Calculations on a (100)-oriented Pb₃S₂Se surface in Immm (film thickness 8.4 Å) with DFT-LDA (remark: doubtful: it includes the strain energy of another functional's geometry) yield a surface energy of 0.5 J/m2.
With r²SCAN, we obtain for a W substitutional on Nb (W_Nb) in Nb₂Pd₉Bi in P4/mmm (substituted fraction x = 1/4) a near-Fermi-level density of states (DOS, window half-width ≈ 0.4 eV) of 0.745 states/eV per atom.